Computed values

## Ru2Pt (I4/mmm)
WC results
density of electronic states g(E) within roughly 0.2 eV on either side of the Fermi level: 0.893 states/eV per atom
mean carrier speed at the Fermi energy: 5.374 10⁵ m/s

## TiMoSi4 (P4/mmm)
r2SCAN+SOC results
density of electronic states g(E) within roughly 0.2 eV on either side of the Fermi level: 0.309 states/eV per atom